When F at a vacancy trap site in palladium (Pd) (space group Fm-3m) is calculated with r2SCAN+rVV10 on rescaled r2SCAN geometries (remark: not checked against measurements; run without spin, though r2SCAN would give the crystal moments), the log10 of the vacancies per host atom needed to trap half of the F (100 °C) is -35.7, the log10 of the vacancies per host atom needed to trap half of the F (400 °C) is -20.7 and the log10 of the vacancies per host atom needed to trap half of the F (800 °C) is -13.8.